DFT results

monoclinic VTe2 in C2/m | r2SCAN+D3(BJ) (remark: doubtful) | volume: 25.7 Å³/atom
RuNiSi, (001) film, about 10 Å thick (on the ordered crystal's own axes), with Co for the outermost Ni | HISS (remark: doubtful) | work function: 4.53 eV
BaMgAg in I4/mmm, (100) facet, slab thickness = 9.4 Å | PBEsol+D3(BJ) (remark: doubtful) | density of states within about 0.2 eV of the Fermi level: 0.666 states/eV per atom
SrY₄Rh₅ in P4/mmm, (110) facet, slab thickness = 4.8 Å | GGA-PBEsol (remark: doubtful) | density of states within about 0.2 eV of the Fermi level: 0.598 states/eV per atom
Ga4PAs3 in P-4m2, S substituting for P, 1 in 4 | r2SCAN+D4 | substitution energy: 0.54 eV
Ru₂CuAl₃ in P4/nmm, (100) facet, slab thickness = 6.3 Å | GGA-PBEsol | density of states within about 0.2 eV of the Fermi level: 0.510 states/eV per atom
LaNiGe₂ in Cmcm, (001) facet, slab thickness = 4.2 Å | SG4 | work function: 3.65 eV
Os₅Ru₄As₆ in R3 | SevenNet-0 (machine-learned potential) | volume: 16.0 Å³/atom
V₅Pd in C2/m | HSE06 | density of states within about 0.2 eV of the Fermi level: 0.573 states/eV per atom
LaBiTe in Pnma, (100) facet, slab thickness = 4.0 Å | r²SCAN | work function: 4.06 eV
Sc₃Si₂ in P4/mbm, neutral silicon-site vacancy, cell size N_atoms = 30 | r²SCAN | largest shift of a host atom: 0.092 Å
In₃BN₄ in P6₃mc, phosphorus dopant on a nitrogen site (site 1 of 2), 1 of 16 replaced | r2SCAN+SOC (remark: doubtful: it includes the strain energy of another functional's geometry) | substitution energy: 1.17 eV